First-principles data

rev-vdW-DF2//r2SCAN+rVV10 run on methylated amorphous SiO2 (a model of SiOCH), with 2.8 Si-CH3 and 1.4 OH per nm², bis(cyclopentadienyl)ruthenium adsorbed on a full inhibitor layer of acetic acid (bound by AcOH + OH* → C2H3O2* + H2O; 0.7 per nm²), 1.45 nm² cell (remark: not checked against measurements; one patch of a glass that a learned potential made; the slab may have a lower form) finished: energy of molecular adsorption, with negative values meaning bound = -0.51 eV
RPBE//r2SCAN+rVV10 run on H-covered Ru(0001) (1 ML, fcc sites), butanethiol adsorbed, 1.01 nm² supercell (remark: not checked against measurements) finished: energy of molecular adsorption, with negative values meaning bound = 0.41 eV
rev-vdW-DF2//r2SCAN+rVV10 run on a-Si3N4 with an areal density of 4.3 per nm² for NH2 and 4.3 per nm² for NH, tricarbonyl(trimethylenemethane)ruthenium adsorbed on a full inhibitor layer of butanal (bound by butanal → C4H8O*; 0.9 per nm²), 1.16 nm² supercell (remark: not checked against measurements; one patch of a glass that a learned potential made; the slab has a lower form) finished: energy of molecular adsorption, with negative values meaning bound = -0.63 eV